Task: estimate the DFT (r2SCAN) result for antisite Ga on the As sublattice next to N at the As position in zinc blende gallium(III) arsenide (#216) (charge -1, Cs symmetry) (remark: the cell may be too small).
Answer: mean distance from N to 4 Ga neighbours (for the defect's N, 64-site cell, one k-point) 2.070 Å and net spin moment 1 μB